First-principles data

At the PBE+D3(BJ) level, Cd₃ZnTeSe₃ in R3m, No. 160 (remark: doubtful: it includes the strain energy of another functional's geometry) shows an alloy formation enthalpy from the P-43m parent compounds Cd₃ZnTe₄ and Cd₃ZnSe₄ of 11.74 meV/atom.